Q: What does r2SCAN-D4//ωB97X-D3(BJ) give for the gas-phase abstraction by NH₂ from Ir(EtCp)(CO)2, giving Ir(cyclo[C(CHCH₃)CHCHCHCH])(CO)₂ and NH₃ (remark: the same calculation in ωB97M-V missed its lab check on transition metals' reaction enthalpies)?
A: The reaction enthalpy at 298 K is -85.2 kJ/mol.